Computed values

AgCl₆CsInK (space group F-43m, No. 216) by DFT-LDA (remark: doubtful: the cell and its end members may not have kept one structure) => formation energy referenced to the Fm-3m phases of Cs₂AgInCl₆ and K₂AgInCl₆ 0.833 meV atom⁻¹